Crystal	Symmetry	Theory	Formation enthalpy [eV/atom]	measured
O3-LiVO2	-	r²SCAN+D4	-2.59	-
zinc blende SiC	-	PBEsol	-0.26	formation enthalpy = -62.7 kJ/mol (3C, 298 K)
Ba2BiInSe5	Cmc21, no. 36	r2SCAN	-1.45	-
LiBa4Ga5Se12	P-421c, no. 114	optB86b-vdW	-1.25	-
Fe2CoGa	F-43m, no. 216	PBE	-0.14	-
Sc3CrO6	R-3, no. 148	r²SCAN+U	-3.56	-
cubic Laves phase YbAl2	-	HSE06	-0.37	-
zinc-blende GaAs	F-43m	MACE-MPA-0 (a learned potential that was trained on PBE), at its own relaxed structure and not DFT's	-0.35	formation enthalpy = -71 kJ/mol (298 K)